Simulation summary

compound & symmetry & case & method & remark & result \\
\hline
Sr3Ca3As4N2 & P-62m & - & PET-OMAD-S+D3(BJ) (machine-learned potential) & - & formation energy -0.87 eV/atom \\
PuIn3 & P4/mmm & - & DFT-HSE06 & not the ground state & DOS within ~0.4 eV of E_F 0.410 states/eV per atom; maximum local spin moment 4.971 μ_B \\
W3Au & #223 & -1.6% uniaxial strain parallel to [111] & DFT-HSE06 & - & volume 16.0 Å^3/atom \\
RbGeTe2 & #140 & lattice fixed to that of RbSnTe2 & DFT-r2SCAN & - & average nearest-neighbour interatomic distance 3.047 Å; mean Ge-site bond distance (CN = 4) 2.806 Å \\